When ZnCo2O4 (space group Fd-3m) is calculated with r²SCAN+U, the net spin moment is 0.00 μ_B/atom.